Calculated properties

- Cl diffusion along the Σ5 (001) twist grain boundary in bcc Mo: RPBE (remark: the same calculation in r2SCAN missed its lab check) E$_{seg}$ relative to the most stable bulk Mo site (negative = bound) -1.79 eV